Simulation summary

Q: What does r2SCAN on r2SCAN+rVV10 geometries give for a free-standing (100) slab of polar orthorhombic (Pca21) HfO₂ with 6 cation layers (polar axis c, with 2 NH3 taken up on each face per 25 Å² cell) (remark: not checked against measurements)?
A: The energy of the parent bulk crystal relative to the bulk monoclinic (P21/c) phase is 61.7 meV per cation.

Q: What does one-shot HSE06 on r2SCAN+rVV10 orbitals and geometries give for a free-standing (101) slab of polar orthorhombic (Pca21) Hf₀.₅Zr₀.₅O₂ with 8 cation layers (polar axis c, Hf and Zr in alternate planes, in-plane lattice relaxed, with areas as cut, bare, faces named by its polarization as cut) (remark: not checked against measurements)?
A: The energy of the parent bulk crystal relative to the bulk monoclinic (P21/c) phase is 66.1 meV per cation.